Computed values

Compound & System & Theory & Lowest Pb–O(carboxyl) Wiberg bond index & Largest Wiberg bond index between Pb and a carboxyl O of the ligand & Lowest Pb–OH2 Wiberg bond index & Maximum Pb–OH₂ Wiberg bond index \\
\hline
[Pb(C$_2$HO$_4$)(H$_2$O)$_2$]⁺(aq) & distorted seesaw, singlet, ligand bound by 2 carboxyl O, protonated at carboxyl O; ligand, in any protonation state: oxalate & ωB97M-V/SMD//B3LYP-D4 with no outer waters & 0.18 & 0.33 & 0.24 & 0.27 \\